DFT results

HSE06, of the electrons alone, at long wavelengths gives orthorhombic CaTiO3 (Pnma) a refractive index of 2.235 and a birefringence of 0.007. As measured, it has a refractive index of 2.34 (perovskite, mean index) and a size of the birefringence of 0.017 (perovskite, at 589 nm). r2SCAN meta-GGA gives TiGa2ZnN4 (I-42m) a net moment of 0.00 μB/atom. r2SCAN+rVV10 fit to orders predicts that Ba3Mn2Cd4Sb6 (C2/m) (transition: Néel) has a mean-field Néel temperature by the fit to orders of 464 K, a Curie-Weiss temperature by the fit to orders of -698 K, a magnon bandwidth by the fit to orders of 36 meV and a magnon speed by the fit to orders of 16.5 km/s. r2SCAN meta-GGA predicts that Ir4RhFe (Pmmm) has an energy of formation of -0.04 eV/atom. r2SCAN meta-GGA predicts that Cu2KAsS4 (I-42m) has a static permittivity of 10.2. phonons alone in r2SCAN, at 300 K predicts that InHf4C2S (P-6m2) has a mean free path of electrons at 300 K in r2SCAN of 20.1 nm. r2SCAN meta-GGA gives LiMg2AlO4 (Cmmm) a calculated least direct gap of 6.42 eV. PET-OMAD, quasi-harmonic to first order, on a structure that the potential relaxed and DFT didn't gives Ru7Sc4Ge6 (Im-3m) a thermal expansion along c at 300 K by a learned potential of 9.2 10⁻⁶/K. r2SCAN+rVV10 gives BiBaCl (I4/mmm) a density of 6.42 g/cm³, a cohesive energy of 3.94 eV/atom and a states at Fermi level of 0.074 per eV per atom. HSE06 hybrid DFT gives InBF4 (F-43m) a calculated band gap of 5.37 eV. r2SCAN meta-GGA predicts that Sc3YGe2C (P4/mmm) has a volume of 19.9 Å³/atom. r2SCAN meta-GGA predicts that Cu2BaSi2 (I4/mmm) has a width of the hyperbolic range of photon energy of 0.00 eV, a chroma C* of 3, a lightness L* of 69, a redness a* of 3, a yellowness b* of 1 and a least plasma energy over polarisations of 5.02 eV.